DFT results

transition-state theory on r²SCAN+rVV10 (no better than guessing on published processes) run on Ru(0001) (bare) versus SiOCH, represented by methylated amorphous SiO2 with 2.8 Si–CH3 and 1.4 OH per nm², initial uptake of (2,4-dimethylpentadienyl)(ethylcyclopentadienyl)ruthenium after the inhibitor bis(dimethylamino)dimethylsilane (100 Pa; a layer with a one-molecule gap in each cell wherever it stays, which leaves SiOCH with none), precursor gas at 10 Pa (remark: this method missed its lab check on sticking probabilities; first steps on ideal surfaces, not a film's selectivity; one patch of a glass that a learned potential made; the slab may have a lower form; this approach missed its lab check on selectivity; uptake on Ru(0001) may be too high; uptake on SiOCH may be too low) finished: log10 of the ratio of the uptake rate on Ru(0001) to that on SiOCH at 250 °C = 11.0, log10 of the ratio of the uptake rate on Ru(0001) to that on SiOCH at 350 °C = 9.5